Computed values

gas-phase silylation reaction RhCl(CO)2 + SiH4 → Rh(SiH3)(CO)2 + HCl by PBE0-D3(BJ)//ωB97X-D3(BJ) (remark: not checked against measurements) -> reaction enthalpy at 298 K 24.8 kJ/mol
gas-phase abstraction reaction of SiH2Cl2 with OH to give SiHCl2 and H2O by ωB97M-V//ωB97X-D3(BJ) -> reaction enthalpy at 298 K -103.7 kJ/mol, Gibbs energy of reaction at 100 °C and 1 bar -109.3 kJ/mol, Gibbs energy of reaction at 200 °C and 1 bar -110.7 kJ/mol, Gibbs energy of reaction at 300 °C and 1 bar -112.0 kJ/mol, Gibbs energy of reaction at 400 °C and 1 bar -113.2 kJ/mol
the gas-phase reaction Si(iPr)F3 → SiHF3 + propene by r²SCAN-D4//PBE0-D3(BJ) (remark: not checked against measurements) -> reaction enthalpy at 298 K 132.7 kJ/mol
gas-phase reaction CH3C(O)NCH2 → CH3CO + CH2N by PBE0-D3(BJ) (remark: not checked against measurements) -> reaction enthalpy at 298 K 304.3 kJ/mol, reaction entropy at 298 K and 1 bar 172 J/(mol K)
gas-phase reaction In(OMe)3 + NH3 → In(NH2)(OMe)2 + MeOH by ωB97M-V//PBE0-D3(BJ) (remark: not checked against measurements) -> reaction enthalpy at 298 K 8.0 kJ/mol, Gibbs energy of reaction at 298 K and 1 bar 2 kJ/mol, Gibbs energy of reaction at 500 K and 1 bar -4 kJ/mol, Gibbs energy of reaction at 700 K and 1 bar -11 kJ/mol
gas-phase reaction Mo(OEt)6 + NH3 → Mo(NH2)(OEt)5 + EtOH by r²SCAN-D4//PBE0-D3(BJ) (remark: not checked against measurements) -> reaction enthalpy at 298 K 53.1 kJ/mol
the gas-phase reaction Al(CH3CH(CH3)O)I2 → Al(CH3CHO)I2 + CH3 by optB88-vdW//PBE0-D3(BJ) (remark: not checked against measurements) -> reaction enthalpy at 298 K 344.7 kJ/mol
gas-phase reaction GeH4 + H2O → GeH3(OH) + H2 by PBE0-D3(BJ) (remark: not checked against measurements) -> reaction enthalpy at 298 K 3.9 kJ/mol, reaction entropy at 298 K and 1 bar -3 J/(mol K)